Computed values

bare RuAl(110), C atom (bonded to 3 H and N, and to Ru of the surface; one of 4 alike) of intact adsorbed Ta(NMe2)5, coverage 1.00 per nm² by PBEsol ΔSCF on r2SCAN+rVV10 geometries (remark: not checked against measurements; at best metastable, as a reacted form is lower) => core-level C 1s binding-energy shift (relative to C bonded to 3 H and N in gaseous Ta(NMe2)5, after adding the adsorbate-free surface's work function) -0.78 eV
NbI$_5$ on Si-terminated NbSi$_2$(10$\bar{1}$2) with a preadsorbed CH$_3$ density of 6.5 × 10¹⁴ cm⁻², 1.53 nm² cell by rev-vdW-DF2 (remark: this method missed its lab check on clean surfaces; the surface itself rearranges; includes a transfer of charge that depends on the cell, and is probably overstated; may include a further rebuilding of the surface) => adsorption energy (negative if bound) -1.16 eV
rearranged form of amorphous HfO2 with F, then modified (added HF: 0.8 per nm²), recoil ejection of OH from the surface, kick along the outward normal to the group OH as a whole, which has 2 O-Hf bonds to the surface and whose O lies 2.52 Å below the highest atom, 1.19 nm² cell at 0 K, one trajectory after a recoil of 11.13 eV by r2SCAN molecular dynamics (remark: a learned potential made the glass) => force pulling the OH back (at 4.75 fs) 2.23 eV/Å, force pulling the OH back (at 9.24 fs) 3.71 eV/Å, force pulling the OH back (at 15.04 fs) 5.29 eV/Å, force pulling the OH back (at 21.6 fs) 4.11 eV/Å, force pulling the OH back (at 29.87 fs) 2.03 eV/Å, force pulling the OH back (at 40.35 fs) 1.06 eV/Å
zinc-blende GaP [F-43m], Ni on Ga's site, net spin 3 μB at charge 0 and 2 μB at charge -1 by r²SCAN => mass-weighted displacement ΔQ between the charge states (0/-1) 1.79 amu^½ Å, largest displacement of an atom between the charge states (0/-1) 0.11 Å
wurtzite aluminium nitride [P6$_3$mc], Sc$_{\mathrm{Al}}$-O$_{\mathrm{N}}$ pair, charge -1, Cs symmetry, atom: the defect's O, with 3 Al and 1 Sc as neighbours by RPBE at r2SCAN's lattice => single-atom (Einstein) wavenumber (stiffest axis, with all other atoms held) 706 cm-1
amorphous indium zinc oxide with an atomic In:Zn ratio of 1:5, O atom (bonded to 1 In and 2 Zn; to 1 In and 3 Zn without the defect; 2.71 Å from the defect) at an O vacancy holding two H (charge 0; as two H on metals; the missing O was bonded to 4 Zn; nearest metals Zn at 1.7 Å, Zn at 2.0 Å, Zn at 2.1 Å, Zn at 2.6 Å and In at 3.1 Å) by LAK on r2SCAN geometries (remark: such values missed their lab check; a learned potential made the glass) => quadrupole coupling C_Q of ¹⁷O 3.93 MHz
amorphous InGaZnO$_4$ generated with a cooling rate of 270 K/ps, O atom (bonded to 2 In, 1 Ga and 1 Zn; 3.98 Å from the defect) at interstitial H (charge +1; as a hydroxyl; nearest metals Zn at 2.3 Å, Zn at 2.6 Å, In at 2.7 Å, Ga at 2.7 Å and Zn at 2.7 Å) by r²SCAN (remark: such values missed their lab check; a learned potential made the glass) => quadrupole coupling C_Q of ¹⁷O -2.02 MHz, field-gradient asymmetry η 0.51
(101)-oriented alpha-cristobalite SiO$_2$ with a silanol number of 4.9 OH/nm2 (all single silanols), reaction O-P(NMe2)2* + H2O → O-P(NMe2)(OH)* + HNMe2 (co-reactant's ligand exchange; following O-H* + P(NMe2)3 → O-P(NMe2)2* + HNMe2; the grafted P is bonded to one O of the surface), 1.63 nm² cell by transition-state theory on HSE06-D3(BJ)//r2SCAN+rVV10 with a CCSD(T) cluster correction (remark: r2SCAN+rVV10 missed its lab check on barriers; a higher saddle may lie on the way; a lower path may exist) => log10 of the rate of crossing the barrier in s⁻¹ (from the gas at 1 Torr, per free site, 100 °C) -13.4, log10 of the rate of crossing the barrier in s⁻¹ (from the gas at 1 Torr, per free site, 200 °C) -9.9, log10 of the rate of crossing the barrier in s⁻¹ (from the gas at 1 Torr, per free site, 300 °C) -7.6, log10 of the rate of crossing the barrier in s⁻¹ (from the gas at 1 Torr, per free site, 400 °C) -6.0, log10 of the rate constant of crossing the barrier in s⁻¹ (from the adsorbed state, 100 °C) -12.0, log10 of the rate constant of crossing the barrier in s⁻¹ (from the adsorbed state, 200 °C) -6.6
polar o-ZrO$_2$ co-doped on the cation sublattice with La (6.25%) and Nb (6.25%), (001) film at +2% biaxial strain, one quasi-random Zr28La2Nb2O64 cell, uniform polarization reversal with the polar and spacer layers swapping roles by r2SCAN+rVV10 (remark: this method missed its lab check; the path passes a structure below both polar states; real films switch at far lower fields) => intrinsic coercive field from the path's steepest slope (forward) 14.0 MV/cm, intrinsic coercive field from the path's steepest slope (backward) 17.6 MV/cm
Langmuir–Hinshelwood step Al(N(CH$_3$)$_2$)* + H* -> Al* + HN(CH$_3$)$_2$* over Al-terminated NiAl(100) by rev-vdW-DF2 (remark: the saddle is only one stage's, and another may be higher; DFT didn't follow the whole path) => Al-N distance in the transition state (breaking bond) 1.91 Å, N-H distance in the transition state (forming bond) 1.51 Å, magnitude of the transition state's imaginary frequency (rigid slab) 1147 cm-1, net Bader charge on the adsorbate in the transition state -0.42 e, zero-point correction to the forward barrier -0.06 eV
La$_2$Si$_2$O$_7$ with an amorphous structure, reaction Si-O + NH3 → Si-NH2 + H-O of one molecule with one Si-O bond, at one 1.63 Å bond picked for a low transition state, with the attacked Si bonded to 4 O, and the leaving O to 1 Si and 2 La at angles of 100° and 130° to the bond by r2SCAN+rVV10 (remark: this method missed its lab check on reaction energies; a learned potential made the glass; other bonds change too; the search is unsure in glasses with a metal; includes a lasting rearrangement of the glass) => free energy of reaction (each gas at 1 bar, 25 °C) 0.27 eV, free energy of reaction (each gas at 1 bar, 400 °C) 0.90 eV, free energy of reaction (each gas at 1 bar, 900 °C) 1.69 eV
ferroelectric LiNbO3 [R3c], interstitial Ag by r²SCAN (remark: the spin is unsure; a lower state may be missing) => unpaired electrons (charge 0) 1
surface obtained by adding 3.1 HF units per nm² to clean Ge(100) with p(2×2) dimer buckling, recoil ejection of H from the surface, kick along the outward normal to the H atom, which has 1 H-Ge bond to the surface and lies 0.12 Å below the highest atom, 1.28 nm² cell at 0 K by r²SCAN (remark: this method missed its lab check on differences between elements' cohesive energies) => frozen-atom removal energy (to take neutral H far away with every atom frozen) 3.15 eV
amorphous InGaZnO_x (In/Ga/Zn molar ratio 2/3/1), O atom (neighbours In at 2.05 Å (which has 5 O), In at 2.16 Å (5 O), In at 2.17 Å (6 O)), defect-free, quenched sample 8, 1 eV broadening, energy scale calibrated to ZnO's measured peak by r2SCAN with a full core hole (remark: such values missed their lab check; a learned potential made the glass) => onset of the O K-edge absorption (where the cross-section reaches 0.25 Mb) 531.17 eV, centroid of the O K-edge absorption (over 528 to 548 eV) 537.84 eV, peak energy of the O K-edge absorption (1st of 3 peaks) 532.7 eV, peak energy of the O K-edge absorption (2nd of 3 peaks) 537.1 eV, peak energy of the O K-edge absorption (3rd of 3 peaks) 538.5 eV
zero-bias junction of w-Zn$_{0.67}$Mg$_{0.33}$O(0001) with Al-terminated RuAl(001) on both sides, 8 cation planes thick, ordered alloy with zigzag chains of the rarer cation, CsCl-type RuAl strained to fit the film, abrupt single-domain model by r2SCAN+rVV10 (remark: not checked against measurements) => lower principal strain of the electrode to fit the film (positive if tensile) -5.9 %, higher principal strain of the electrode to fit the film (positive if tensile) -2.2 %
individual P atom on the (100) surface of W by r2SCAN+rVV10 (remark: this method missed its lab check on barriers; the slab's magnetism may be an artefact) => hopping diffusion barrier in the easiest direction 1.912 eV, hopping diffusion barrier in the second easiest direction 1.923 eV
monoclinic YAl$_3$N$_4$ [Cm], Li$_{\mathrm{Y}}$ center, an ordered alloy by r²SCAN => unpaired electrons (charge +2) 0.0, unpaired electrons (charge +1) 1, unpaired electrons (charge 0) 0.0, unpaired electrons (charge -1) 1, unpaired electrons (charge -2) 0.0, local moment on the Li atom (charge +1, in its PAW sphere) 0.01 μB
trigonal Ni$_2$Al$_3$ [P$\bar{3}$m1], Cr diffusion by exchange with a vacancy, on Ni's site, paired with a vacancy of Ni by RPBE on r2SCAN geometries (remark: the same calculation in r2SCAN missed its lab check; an upper bound) => activation energy of diffusion at a fixed vacancy concentration 1.97 eV
amorphous InGaZnO_x (In/Ga/Zn molar ratio 1/4/1), In atom (bonded to 6 O; 3.24 Å from the defect) at interstitial H (charge -1; as H on metal; nearest metals Ga at 1.5 Å, Ga at 2.6 Å, Ga at 2.6 Å, In at 2.9 Å and Zn at 3.2 Å) by HSE06 on r2SCAN geometries (remark: such values missed their lab check, which had only other elements; a learned potential made the glass; usually not the lowest form at this charge; includes a lasting rearrangement of the glass) => quadrupole coupling C_Q of ¹¹⁵In 188 MHz
cubic diamond (carbon), C$_{\mathrm{i}}$ center, net spin 1 μB at charge -1 and 0 μB at charge -2, in a metastable form at charge -2 by HISS (remark: one charge would lose its carrier to a band; such values missed their lab check) => emission width at 0 K (hole capture at charge -2) 0.18 eV
reaction Rh(C2H4)2(acac)* → Rh(CH3C(O)CHC(CH2)O)(C2H4)2* + H* on Rh(211) precovered with 7.9 O per nm², 1.78 nm² cell, acac: acetylacetonate by harmonic transition-state theory on RPBE//rev-vdW-DF2 (remark: the surface itself rearranges; may be too fast, as any rise to the separated fragments isn't counted; the reactant is unbound in this method, so this means little) => log10 of the forward rate constant in s⁻¹ (200 °C) -6.5, log10 of the forward rate constant in s⁻¹ (300 °C) -3.2, log10 of the forward rate constant in s⁻¹ (400 °C) -0.9
[PbBr(H$_2$O)$_4$]⁺ in aqueous solution, roughly square pyramidal, singlet by ωB97M-V/SMD//B3LYP-D4 with no outer waters => HOMO energy -9.398 eV, LUMO energy (may be a diffuse state) 0.502 eV, continuum solvation energy -385.1 kJ/mol, dipole moment (about the center of mass) 16.72 D
six-coordinated surface site of ScF$_3$(100), ligand transfer F* + HCl → Cl* + HF, which hands Cl to a top Sc atom (originally bonded to 6 F), 1.62 nm² cell by transition-state theory on HSE06-D3(BJ)//r2SCAN+rVV10 (remark: r2SCAN+rVV10 missed its lab check on barriers; a barrierless path may exist; a higher saddle may lie on the way; a lower path may exist; the products lie above the transition state) => log10 of the rate of crossing the barrier in s⁻¹ (from the gas at 1 Torr, per free site, 150 °C) 3.9, log10 of the rate of crossing the barrier in s⁻¹ (from the gas at 1 Torr, per free site, 250 °C) 3.5, log10 of the rate of crossing the barrier in s⁻¹ (from the gas at 1 Torr, per free site, 350 °C) 3.3
an extra Ir atom in amorphous Al2SiO5, charge +3, mean over cells' lowest sites by r²SCAN (remark: a learned potential made the glass) => Bader charge of Ir 1.42 e, net spin moment 0.0 μB
c-boron nitride, H$_{\mathrm{i}}$-O$_{\mathrm{N}}$ pair, charge 0, C3v symmetry by HSE06 at r2SCAN's lattice => bond length H-B (at the defect) 1.116 Å, mean distance from O to 3 B neighbours (for the defect's O) 1.544 Å
4H-carborundum [P6$_3$mc], Ir$_{\mathrm{i}}$ center, 4H polytype, charge +2, spin 1/2, about Cs symmetry, nucleus: Si with 4 C at 1.76 to 2.04 Å and 1 Ir at 2.18 Å, 2.18 Å from the atom with the most spin by HSE (remark: this charge is never the stable one; sensitive to the k-mesh) => net spin on the atom (in its Voronoi cell) 0.031 electrons, net s spin on the atom (in its PAW sphere) 0.001 electrons, net p spin on the atom (in its PAW sphere) 0.018 electrons, net d spin on the atom (in its PAW sphere) -0.001 electrons
gaseous TeH(hmds), name: (bis(trimethylsilyl)amido)hydridotellurium by ωB97M-V without VV10//ωB97X-D3(BJ) (remark: not checked against measurements) => mean static electronic polarizability 25.0 Å³
Ni(s) [Fm-3m], etch reaction Ni(s) + 2 HCl(g) + pyridine(g) → NiCl2(py)(g) + H2(g) (py = pyridine) by rev-vdW-DF2//r2SCAN+rVV10 (remark: only r2SCAN+rVV10 has a lab check's verdict) => overall reaction energy per atom removed 0.23 eV
wurtzite gallium(III) nitride [P6$_3$mc], Fe$_{\mathrm{i}}$ center, net spin 5 μB at charge +3 and 4 μB at charge +2 by HSE => transition level above valence band (+3/+2) 0.16 eV, transition level below conduction band (+3/+2) 3.05 eV
exit-channel complex of the gas-phase RhCl3 + SiH2I2 → RhCl2I + SiH2ClI ligand exchange, spin singlet by ωB97X-D3(BJ) => total Hirshfeld charge on the first reactant's atoms -0.21 e
corundum (aluminium oxide), Zr$_{\mathrm{Al}}$-N$_{\mathrm{O}}$ pair, in its lowest form at each charge by HSE (remark: the supercell may bias an open shell's anisotropy; its two charges lie on unlike sites or axes; not checked against measurements) => transition level above the valence band top at a hydrostatic volume change of -1.5% (0/-1) 6.992 eV, transition level above the valence band top at a hydrostatic volume change of +1.5% (0/-1) 6.853 eV, transition level above the valence band top at -2% biaxial strain in the (001) plane (0/-1) 7.039 eV, transition level above the valence band top at +2% biaxial strain in the (001) plane (0/-1) 6.567 eV, transition level above the valence band top at -1% strain under uniaxial stress along [100] in the most favourable orientation (0/-1) 6.925 eV, transition level above the valence band top at +1% strain under uniaxial stress along [100] in the most favourable orientation (0/-1) 6.848 eV
sphalerite zinc telluride, Sr$_{\mathrm{Zn}}$ center by r2SCAN+rVV10 (remark: this charge state isn't settled) => distance from the Sr atom to its nearest neighbour, Te (charge +1) 3.03 Å, displacement of the Sr atom from the lattice site (charge +1) 1.11 Å